Computed values

m-phase HfO$_{2}$ (P21/c) with a cerium content of 6.25% of all cations, +1% biaxial strain relative to the polar phase's (001) plane, lowest-energy orientation for this phase, one Hf$_{30}$Ce$_{2}$O$_{64}$ SQS cell; DFT (LDA) (remark: not checked against measurements); relative energy with respect to the ferroelectric Pca2_1 film -33.3 meV per formula unit
aqueous SiF$_{3}$-NHSi(CH$_{3}$)$_{3}$ + F⁻ reaction (Si–N cleavage, SiCN cluster model), 3 additional explicit water molecules, 1 M etchant, associative mechanism; ωB97M-V/SMD//B3LYP-D4 (remark: this method missed its lab check; the change with temperature is unreliable; ωB97M-V's Si-N barriers are far below those from measured etch rates); Gibbs free energy of activation ΔG‡ at 80 °C for the greatest climb from the reactants or any previously reached minimum 47.9 kJ mol⁻¹; log10 k (Eyring, per bond, k in s⁻¹, 80 °C, 1 M etchant) 5.8
RuTi (Pm$\bar{3}$m, cubic), germanium-on-ruthenium substitution; RPBE on r2SCAN geometries (remark: not checked against measurements); heat of solution of germanium (references: bulk Ge and bulk Ru) 1.18 eV
α-quartz SiO$_{2}$, complex of an interstitial copper atom and a tin-on-silicon substitution, charge 0, spin 1/2, about C1 symmetry, nucleus: O with 1 Si at 1.59 Å and 1 Sn at 1.97 Å, 1.97 Å from the atom with the most spin; DD-PBE0 on HSE06 geometries (remark: this charge is never the stable one); a$_{iso}$(¹⁷O) -119 MHz; uniaxial hyperfine constant b of the oxygen-17 nucleus (A∥ = a + 2b) -23.4 MHz; C$_{Q}$(¹⁷O) -4.38 MHz; net spin within the atom's Voronoi cell 0.140 electrons
amorphous multicomponent oxide with In, Ga and Zn cations in a mole ratio of 5:1:3, O atom (bonded to 2 In and 2 Zn; 4.00 Å from the defect) at interstitial H (charge +1; as a hydroxyl; nearest metals In at 2.6 Å, In at 2.6 Å, In at 2.7 Å, In at 2.7 Å and In at 2.8 Å); LAK on r2SCAN geometries (remark: such values missed their lab check; a learned potential made the glass); C_Q(¹⁷O) 2.03 MHz
interstitial O in a non-crystalline In-Ga-Zn mixed oxide (In:Ga:Zn = 2:1:1 by moles of metal), site hosting a peroxo group at defect charge 0, one O having Ga and In neighbors at 2.01 and 2.18 Å respectively, its partner three In at 2.20, 2.21 and 2.60 Å; DD-PBE0 (remark: a learned potential made the glass; not checked against measurements, and a related check on crystals missed; a single hole may be bound too weakly; one site in one model; includes a lasting rearrangement of the glass); effective two-electron correlation energy (U_eff) -0.91 eV
In-Ga-O in the amorphous phase (In:Ga at. ratio 1:2), Ga atom (bonded to 5 O; to 6 O without the defect; 2.10 Å from the defect) at an O vacancy (charge 0; the missing O was bonded to 2 In and 2 Ga; nearest metals In at 1.8 Å, Ga at 2.1 Å, Ga at 2.1 Å, In at 2.6 Å and Ga at 3.3 Å); DFT-r2SCAN (remark: such values missed their lab check; a learned potential made the glass); C_Q(⁷¹Ga) -20.2 MHz; η$_{Q}$ 0.70
the reaction Si2H6* → 2 SiH3* on Si-terminated tetragonal WSi2(112) precovered with 14.5 Si per nm², 1.24 nm² cell; harmonic transition-state theory on r2SCAN+rVV10//rev-vdW-DF2 (remark: the same calculation in rev-vdW-DF2 missed its lab check on clean surfaces' barriers; the layer rearranges into a lower form than its reference; the search may have missed a lower arrangement of the layer); log10 of the reactive sticking probability at 300 °C -7.1
LiF(100), ligand transfer F* + BBr3 → Br* + BFBr2, which hands Br to a top Li atom (originally bonded to 5 F), 1.18 nm² cell; transition-state theory on RPBE//r2SCAN+rVV10 (remark: r2SCAN+rVV10 missed its lab check on barriers; a lower path may exist; the saddle may be that of another motion); log10 r (r in s⁻¹ per free site) from the gas phase at 1 Torr, 150 °C -5.7; log10 r (r in s⁻¹ per free site) from the gas phase at 1 Torr, 250 °C -4.3; log10 r (r in s⁻¹ per free site) from the gas phase at 1 Torr, 350 °C -3.4
Ta$_{4}$N$_{3}$ (I4/mmm, tetragonal), interstitial carbon atom, lowest-energy site, C coordinated by 6 Ta; DFT-r2SCAN; closest C-Ta contact 2.10 Å; distance from C to the nearest ideal Ta lattice site 1.98 Å
bare W(110), reaction InMe3 → InMe2* + Me* (dissociative adsorption), 1.13 nm² cell; RPBE//r2SCAN+rVV10 (remark: not checked against measurements; other bonds change too); energy change on going from the separated reactants to the product -2.20 eV
monoclinic HfO$_{2}$ (P2$_{1}$/c, monoclinic), complex of a zirconium-on-hafnium substitution and a scandium-on-hafnium substitution, charge 0, spin 1/2, about C1 symmetry, nucleus: Sc with 7 O at 2.06 to 2.33 Å, part of the defect, 2.19 Å from the atom with the most spin; r2SCAN on HSE06 geometries (remark: transition-metal guests' couplings missed their lab check); ⁴⁵Sc isotropic hfc constant -13.4 MHz; axial ⁴⁵Sc HFC parameter b (A$_{∥}$ = A$_{iso}$ + 2b) -0.30 MHz
diamond (C), platinum substitutional, charge +1, spin 1/2, about C3v symmetry, nucleus: Pt with 7 C at 1.86 to 2.52 Å, part of the defect, 1.86 Å from the atom with the most spin; DFT-HSE06 (remark: transition-metal guests' couplings missed their lab check; much of the isotropic part may be the PAW potential's error; the orbital term is left out, and may be large); average of the three principal values of the ¹⁹⁵Pt hyperfine tensor -178 MHz
adsorbate-free Si(100) with buckled Si-Si dimers in a p(2×2) arrangement, I atom (bonded to Ti, and to Si of the surface; one of 3 alike) of intact adsorbed TiI4, adsorbed at an areal density of 0.85/nm²; r2SCAN ΔSCF on r2SCAN+rVV10 geometries (remark: not checked against measurements; at best metastable, as a reacted form is lower); initial-state part of the I 3d5/2 shift (relative to I bonded to Ti in gaseous titanium tetraiodide) 0.70 eV
zircon (ZrSiO$_{4}$), nitrogen-on-oxygen substitution, defect charge +2, electron spin 1/2, point symmetry ~C1; DFT-HSE06 (remark: a lower, rearranged state exists); net unpaired spin on all nitrogen atoms combined 0.80 electrons; net unpaired spin on all oxygen atoms combined 0.19 electrons; net unpaired spin on all silicon atoms combined 0.01 electrons; net unpaired spin on all zirconium atoms combined 0.00 electrons
nitrided Si(001)/SiO$_{2}$ stack, O atom (bonded to 2 Si at 1.64 to 1.65 Å with an angle of 127°; 2.8 Å from the defect's centre; 1.9 Å into the amorphous SiO2 from the interface) at a Si dangling bond (backed by three Si) with added OH (charge 0; 0.1 Å into the Si from the interface) in a stack; DFT-HSE06 (remark: one small model of the interface); ground-state intrinsic atomic orbital (IAO) charge on the oxygen atom -0.91 e
4H-SiC(0001) with one OH on every top-layer Si atom, ordered monolayer of the silanetriol C4H12O3Si (O-H* + R-Si(OH)3 → O-Si(OH)2R* + H2O, R = butyl), coverage 3.49 molecules nm⁻², 2 per surface cell; optB88-vdW on rev-vdW-DF2 geometries (remark: this kind of calculation missed its lab check; on the hexagonally stacked one of this polytype's two terraces; such changes were mostly too negative; the silanes aren't cross-linked; the uncoated slab has two close forms, which differ in work function); ΔΦ (vacuum level shift, no band bending) -0.10 eV
V_O near the interface of SiO$_{2}$ on Si$_{0.75}$Ge$_{0.25}$(001), Si$_{0.75}$Ge$_{0.25}$ lattice-matched in plane to Si, 4.2 Å from interface 1 on the amorphous SiO$_{2}$ side, site bound to 2 Si, Fermi energy at the Si$_{0.75}$Ge$_{0.25}$ valence band edge, chemical potential from molecular O$_{2}$; HISS (remark: one site in one model; not checked against measurements); E^f (q = 0) 5.80 eV
a-SiC:H with 42 at.% H (modeled as Si$_{40}$C$_{44}$H$_{60}$), reaction Si-C + H2S → Si-SH + H-C of one molecule with one Si-C bond, for one 1.9 Å bond chosen for a low-energy transition state, attacked Si bonded to 4 C, leaving C bonded to 4 Si at 84°, 104° and 136° to that bond; r2SCAN on r2SCAN+rVV10 geometries (remark: the same calculation in r2SCAN+rVV10 missed its lab check on reaction energies; the glass is a bond-switching model); ΔE$_{r}$ with respect to the isolated gas molecule and the empty glass host (exothermic if < 0) 0.99 eV
non-crystalline Ga$_{2}$O$_{3}$, H atom (neighbours Ga at 1.54 Å (which has 5 O), Ga at 2.13 Å (3 O); nearest O at 2.32 and 2.52 Å) at an O vacancy holding one H (charge -1; as H on metal; the missing O was bonded to 3 Ga; nearest metals Ga at 1.7 Å, Ga at 1.7 Å, Ga at 2.0 Å, Ga at 3.3 Å and Ga at 3.3 Å); DFT-r2SCAN (remark: such values missed their lab check, which had only other elements; a learned potential made the glass; metals trap two of the electrons); ²H quadrupole coupling constant C_Q 0.089 MHz; η$_{Q}$ 0.01
Ni3Si (Pm-3m), S trapped at a vacancy of Ni, S next to 11 Ni and 1 Si, one Si atom moved from its own site to a site of Ni; DFT-r2SCAN; closest S-Ni contact 2.22 Å; closest S-Si contact 2.81 Å; distance from S to the nearest ideal Si lattice site (vacant) 0.33 Å
rhombohedral LaAlO$_{3}$ (R$\bar{3}$c, rhombohedral), complex of a strontium-on-lanthanum substitution and a hafnium-on-aluminum substitution, global-minimum configuration found for each charge state; DFT-HSE06 (remark: rough, as the host's stress is far from linear; not checked against measurements); relaxation volume in charge state +1 with the Fermi level at the valence band maximum 16.6 Å^3; relaxation volume ΔV$_{rel}$ of the +1 charge state, Fermi energy at the conduction band edge 15.1 Å^3
the transition state for diffusion of N into the ferromagnetic Ni(111) surface, 2.1 N atoms/nm², between its most stable site on the surface and that up to 2.15 Å deep; rev-vdW-DF2; signed vertical distance of N above the clean slab's top atoms -0.23 Å; shortest d(N–Ni) 1.72 Å; N Bader charge -0.91 e; Δm$_{tot}$ of the slab -2.1 μB
Ga vacancy near the SiO$_{2}$ interface on both polar faces of GaN, GaN side of interface 1, the Ga-face (0001) of GaN facing SiO$_{2}$, 0.6 Å in, 3 N and 1 O neighbours; DFT-HSE06 (remark: one site in one model; a metastable level; includes a wider rearrangement of the stack; the carrier is trapped on other atoms nearby; not converged with the cell's size; this method missed its lab check); E$_{t}$ − E$_{v}$ (+3/+2), GaN 1.44 eV; (+3/+2) charge transition level below the CBM of GaN 1.78 eV; thermodynamic transition level ε(+3/+2) relative to the valence band maximum of amorphous SiO$_{2}$ 2.47 eV; trap depth below the conduction band of amorphous SiO$_{2}$, +3/+2 transition 5.00 eV